1. potassium dodecafluoro-closo-dodecaborate (C2/c, No. 15): r2SCAN meta-GGA mean Bader charge (K) 0.94 e, mean Bader charge (B) 0.69 e, mean Bader charge (F) -0.85 e
2. Mg2Ir5SiB2 (P4/mbm, No. 127): r2SCAN meta-GGA mean Bader charge (Mg) 1.66 e, mean Bader charge (Ir) -0.93 e, mean Bader charge (Si) 1.09 e, mean Bader charge (B) 0.11 e
3. Ca3Pd2Ge4 (C2/m): r2SCAN meta-GGA mean Bader charge (Ca) 1.39 e, mean Bader charge (Pd) -0.86 e, mean Bader charge (Ge) -0.62 e
4. Sr3Cu2Al2 (Pbcm, No. 57): r2SCAN meta-GGA mean Bader charge (Sr) 1.23 e, mean Bader charge (Cu) -1.23 e, mean Bader charge (Al) -0.61 e
5. NaSr2NpO6 (P21/c, No. 14): r2SCAN meta-GGA mean Bader charge (Na) 0.88 e, mean Bader charge (Sr) 1.64 e, mean Bader charge (Np) 2.86 e, mean Bader charge (O) -1.17 e
6. Y3Pd2Sn4 (C2/m, No. 12): r2SCAN meta-GGA mean Bader charge (Y) 1.65 e, mean Bader charge (Pd) -1.09 e, mean Bader charge (Sn) -0.69 e
7. Y2Pd2Zn15 (R-3m): r2SCAN meta-GGA mean Bader charge (Y) 1.68 e, mean Bader charge (Pd) -0.67 e, mean Bader charge (Zn) -0.13 e
8. LiRu3O8 (P21/c, No. 14): r2SCAN meta-GGA mean Bader charge (Li) 0.91 e, mean Bader charge (Ru) 2.15 e, mean Bader charge (O) -0.92 e
9. ScZrTi2P2 (I4mm, No. 107): r2SCAN meta-GGA mean Bader charge (Sc) 1.49 e, mean Bader charge (Zr) 1.25 e, mean Bader charge (Ti) 0.72 e, mean Bader charge (P) -2.09 e
10. Sr2Ca(AsO4)2 (R-3m, No. 166): r2SCAN meta-GGA mean Bader charge (Sr) 1.66 e, mean Bader charge (Ca) 1.69 e, mean Bader charge (As) 2.81 e, mean Bader charge (O) -1.33 e
11. WFePt4 (P4/mmm, No. 123): r2SCAN meta-GGA mean Bader charge (W) 1.04 e, mean Bader charge (Fe) 0.87 e, mean Bader charge (Pt) -0.48 e
12. V8Zn2C3N3 (P-3m1): r2SCAN meta-GGA mean Bader charge (V) 1.41 e, mean Bader charge (Zn) -0.53 e, mean Bader charge (C) -1.69 e, mean Bader charge (N) -1.71 e